Ti solute at the Σ9(114)[1-10] STGB in fcc Rh, solute concentration at the boundary of 1 atom/1.23 nm² by r²SCAN (remark: only its sign was checked against measurements; the host has moments that may be an artifact; the fracture surfaces are metastable) => Rice-Wang ΔW_sep per solute, most favorable free-surface site on either side of the fracture (< 0 embrittling) -0.27 eV, ΔW_sep (solute at its lowest-energy fracture-surface site) -0.04 J/m²
Zn-doped Σ11 (332)[1-10] symmetric tilt grain boundary in fcc Cu, solute concentration at the boundary of 1 atom/1.20 nm² by GGA-PBEsol (remark: only its sign in r2SCAN was checked against measurements) => Rice-Wang ΔW_sep per solute, most favorable free-surface site on either side of the fracture (< 0 embrittling) -0.15 eV